## CdBe4Te5 (530) (space group Cmc2_1)
r2SCAN+rVV10 results
surface formation energy: 0.5 J m⁻²

## HgCd3Nb4O14 (100) (space group C2)
DFT (r2SCAN) results
surface formation energy: 1.3 J m⁻²

## ordered CaSe0.5S0.5 (01-16) (space group P3m1), another cut
r2SCAN+rVV10 results
remark: may be polar
surface formation energy: 0.9 J m⁻²

## Zr2Co3Ga (space group P63/mmc), (10-13) surface, no spin
DFT (PBEsol) results
surface formation energy: 2.2 J m⁻²

## BaBiO2(NO3) (space group Cm), (131) surface plane
DFT (r2SCAN) results
surface formation energy: 0.4 J m⁻²

## RhSi (rhodium monosilicide) (space group P6_3/mmc), (20-21) surface plane
DFT (r2SCAN) results
remark: perhaps lowered by a distortion
surface formation energy: 1.2 J m⁻²

## CoPt (001) (space group P4/nmm)
DFT (r2SCAN) results
surface formation energy: 1.7 J m⁻²

## V3WRe5Al (114) (space group I4/mmm)
DFT (LDA) results
surface formation energy: 3.8 J m⁻²

## Y2Ni (0001) (space group P3m1), no spin
DFT (PBEsol) results
surface formation energy: 1.1 J m⁻²

## HfTi2 (30-31) (space group P6/mmm)
DFT (r2SCAN) results
surface formation energy: 2.2 J m⁻²

## Mn5Si3 (11-22) (space group P6_3/mcm)
DFT (r2SCAN) results
surface formation energy: 1.7 J m⁻²

## Ca2PtCuAs2 (11-23) (space group P-6m2)
DFT (r2SCAN) results
surface formation energy: 0.9 J m⁻²